DFT results

- CH$_{2}$NC on Mo(111): optB88-vdW//rev-vdW-DF2 (remark: the same calculation in rev-vdW-DF2 missed its lab check) E$_{form}$ (ref. CH$_{4}$(g), NH$_{3}$(g), H$_{2}$(g)) 1.96 eV